DFT results

Q: What does r2SCAN+U give for Mn2SiO5 (space group C2/c)?
A: The average volume per atom is 11.3 Å^3/atom.

Q: What does r²SCAN give for PdSi3 (space group P31m) (no spin)?
A: The enthalpy of formation is -0.16 eV per atom.

Q: What does r²SCAN give for Pb3Ru2O8 (space group C2)?
A: The bulk modulus is 96 GPa.

Q: What does r²SCAN give for CoMnSi2 (space group No. 4)?
A: The enthalpy of formation is -0.36 eV per atom.

Q: What does r2SCANh give for Be19B2C9 (space group R3m)?
A: The enthalpy of formation is -0.26 eV per atom.

Q: What does r2SCAN+rVV10 give for CsCuPoTe3 (space group No. 19)?
A: The average volume per atom is 35.2 Å^3/atom.

Task: estimate the r²SCAN result for CuNiF7 (space group C2/c).
Answer: calculated bandgap 0.18 eV

Task: estimate the r2SCAN+U result for Li7Mn9O32Rh7 (space group No. 160).
Answer: average volume per atom 10.4 Å^3/atom